Simulation summary

Task: estimate the PBEsol result for adsorbed atomic I on the (0001) surface of Ru [P63/mmc] (unreconstructed, with the A step (close-packed, with a square microfacet), on the vicinal (01-19) surface with terraces 10.5 Å wide on average, between A and B steps in turn, one I per 8.1 Å of step, with I at the step, bonded to 2 Ru of the step's edge, 2 Ru of the step's foot and 1 Ru of the terrace).
Answer: height relative to the unrelaxed step edge 0.23 Å, signed horizontal distance from the ideal, unrelaxed step edge (downhill positive) 2.18 Å and minimum I-Ru distance 2.73 Å

Q: What does PBEsol give for adsorbed atomic Br on the (111) surface of Cu [Fm-3m] (unreconstructed, with the B step (close-packed, with a triangular microfacet), on the vicinal (332) surface with terraces 11.7 Å wide, one Br per 7.6 Å of step, with Br at the step, in an hcp hollow, bonded to 1 Cu of the step's edge and 2 Cu of the terrace)?
A: The height relative to the unrelaxed step edge is 1.95 Å, the signed horizontal distance from the ideal, unrelaxed step edge (downhill positive) is -1.29 Å and the minimum Br-Cu distance is 2.42 Å.